monoclinic Ir2Rh3 (P21/m, #11), (010) slab, film 3.8 angstroms in thickness by PBEsol → γ_surf 3.03 J m⁻²